Calculated properties

* monoclinic YFeIn intermetallic (C2/m), pressurized to 6 GPa: DFT-PBEsol a-axis length 12.64 Å, b lattice parameter 3.745 Å, lattice constant c 4.985 Å, density 7.508 g/cc, average distance from each atom to its closest neighbor 2.480 Å, d_min(In–first shell) 2.649 Å
* Si2H2Cl4 (P21/c): r2SCAN+rVV10 a-axis length 6.991 Å, b lattice parameter 6.465 Å, lattice constant c 8.305 Å, density 1.837 g/cc, average distance from each atom to its closest neighbor 1.763 Å, conventional unit-cell parameter β 105.6 °